Simulation summary

Task: estimate the r²SCAN result for the Ta0.6Zr0.4O2.3/4H-SiC heterojunction (remark: a learned potential made the glass).
Answer: insulator density 6.41 g/cm3 and gate dielectric optical permittivity ε_opt 4.08

Q: What does r²SCAN give for the Ta0.7Si0.3O2.35/4H-SiC heterojunction (remark: a learned potential made the glass)?
A: The insulator density is 5.44 g/cm3 and the gate dielectric optical permittivity ε_opt is 3.29.

Task: estimate the r²SCAN result for the Si0.8Zn0.2O1.8/GaN heterojunction (remark: a learned potential made the glass).
Answer: insulator density 2.58 g/cm3 and gate dielectric optical permittivity ε_opt 2.26

Q: What does r²SCAN give for the Si0.9Ca0.1O1.9/GaN heterojunction (remark: a learned potential made the glass)?
A: The insulator density is 2.31 g/cm3 and the gate dielectric optical permittivity ε_opt is 2.21.

Q: What does r²SCAN give for the Si0.8Mg0.2O1.8/GaN heterojunction (remark: a learned potential made the glass)?
A: The insulator density is 2.25 g/cm3 and the gate dielectric optical permittivity ε_opt is 2.16.

Q: What does r²SCAN give for amorphous Si0.8Hf0.2O2 on 4H-SiC (remark: a learned potential made the glass)?
A: The insulator density is 3.27 g/cm3 and the gate dielectric optical permittivity ε_opt is 2.34.

Q: What does r²SCAN give for the Al0.6Nb0.4O1.9/GaN heterojunction (remark: a learned potential made the glass)?
A: The insulator density is 3.33 g/cm3 and the gate dielectric optical permittivity ε_opt is 3.16.

Q: What does r²SCAN give for the Al0.7Mg0.3O1.35/GaN heterojunction (remark: a learned potential made the glass)?
A: The insulator density is 2.82 g/cm3 and the gate dielectric optical permittivity ε_opt is 2.63.

Q: What does r²SCAN give for the Al0.6Zn0.4O1.3/GaN heterojunction (remark: a learned potential made the glass)?
A: The insulator density is 3.60 g/cm3 and the gate dielectric optical permittivity ε_opt is 2.88.

Task: estimate the r²SCAN result for amorphous Si0.8B0.2O1.63N0.18 on GaN (remark: a learned potential made the glass).
Answer: insulator density 2.25 g/cm3 and gate dielectric optical permittivity ε_opt 2.28

Task: estimate the r²SCAN result for the Zn0.6Sn0.4O1.4/GaN heterojunction (remark: a learned potential made the glass).
Answer: insulator density 5.93 g/cm3 and gate dielectric optical permittivity ε_opt 4.16

Q: What does r²SCAN give for the Si3N4/4H-SiC heterojunction (remark: a learned potential made the glass)?
A: The insulator density is 2.77 g/cm3 and the gate dielectric optical permittivity ε_opt is 3.87.

Task: estimate the r²SCAN result for the LaPO4/GaN heterojunction (remark: a learned potential made the glass).
Answer: insulator density 4.29 g/cm3 and gate dielectric optical permittivity ε_opt 3.01

Q: What does r²SCAN give for the Al0.7Sc0.3O1.5/GaN heterojunction (remark: a learned potential made the glass)?
A: The insulator density is 3.10 g/cm3 and the gate dielectric optical permittivity ε_opt is 3.08.

Task: estimate the r²SCAN result for amorphous Nd0.9Hf0.1O1.55 on GaN (remark: a learned potential made the glass).
Answer: insulator density 6.84 g/cm3 and gate dielectric optical permittivity ε_opt 4.13

Task: estimate the r²SCAN result for the YO1.09N0.27/4H-SiC heterojunction (remark: a learned potential made the glass).
Answer: insulator density 4.86 g/cm3 and gate dielectric optical permittivity ε_opt 4.31

Q: What does r²SCAN give for the Zr0.8La0.2O1.9/GaN heterojunction (remark: a learned potential made the glass)?
A: The insulator density is 5.46 g/cm3 and the gate dielectric optical permittivity ε_opt is 4.41.

Task: estimate the r²SCAN result for the La0.6Ca0.4O1.3/4H-SiC heterojunction (remark: a learned potential made the glass).
Answer: insulator density 4.75 g/cm3 and gate dielectric optical permittivity ε_opt 3.70

Task: estimate the r²SCAN result for the La2Sn2O7/GaN heterojunction (remark: a learned potential made the glass).
Answer: insulator density 6.25 g/cm3 and gate dielectric optical permittivity ε_opt 4.01

Q: What does r²SCAN give for the Y0.6Al0.4O1.29N0.14/4H-SiC heterojunction (remark: a learned potential made the glass)?
A: The insulator density is 4.24 g/cm3 and the gate dielectric optical permittivity ε_opt is 3.58.

Task: estimate the r²SCAN result for the Zn0.8Si0.2O1.2/4H-SiC heterojunction (remark: a learned potential made the glass).
Answer: insulator density 4.52 g/cm3 and gate dielectric optical permittivity ε_opt 3.34

Q: What does r²SCAN give for the La0.9Al0.1O1.5/4H-SiC heterojunction (remark: a learned potential made the glass)?
A: The insulator density is 5.83 g/cm3 and the gate dielectric optical permittivity ε_opt is 4.05.

Task: estimate the r²SCAN result for amorphous Al0.8Be0.2O1.4 on GaN (remark: a learned potential made the glass).
Answer: insulator density 2.74 g/cm3 and gate dielectric optical permittivity ε_opt 2.59

Q: What does r²SCAN give for amorphous Si3N4 on GaN (remark: a learned potential made the glass)?
A: The insulator density is 2.77 g/cm3 and the gate dielectric optical permittivity ε_opt is 3.87.

Q: What does r²SCAN give for the B2Hf2O7/4H-SiC heterojunction (remark: a learned potential made the glass)?
A: The insulator density is 5.60 g/cm3 and the gate dielectric optical permittivity ε_opt is 3.05.

Q: What does r²SCAN give for the ErLaO3/GaN heterojunction (remark: a learned potential made the glass)?
A: The insulator density is 7.23 g/cm3 and the gate dielectric optical permittivity ε_opt is 3.98.

Task: estimate the r²SCAN result for amorphous Sc0.6B0.4O1.5 on 4H-SiC (remark: a learned potential made the glass).
Answer: insulator density 2.78 g/cm3 and gate dielectric optical permittivity ε_opt 3.12

Q: What does r²SCAN give for the B2Si2O7/4H-SiC heterojunction (remark: a learned potential made the glass)?
A: The insulator density is 1.89 g/cm3 and the gate dielectric optical permittivity ε_opt is 2.02.

Q: What does r²SCAN give for the Sm0.7Zn0.3O1.35/4H-SiC heterojunction (remark: a learned potential made the glass)?
A: The insulator density is 6.73 g/cm3 and the gate dielectric optical permittivity ε_opt is 3.97.

Q: What does r²SCAN give for the Mg2Y2O5/4H-SiC heterojunction (remark: a learned potential made the glass)?
A: The insulator density is 4.18 g/cm3 and the gate dielectric optical permittivity ε_opt is 3.44.

Task: estimate the r²SCAN result for the Nb0.8Er0.2O2.3/GaN heterojunction (remark: a learned potential made the glass).
Answer: insulator density 4.31 g/cm3 and gate dielectric optical permittivity ε_opt 3.59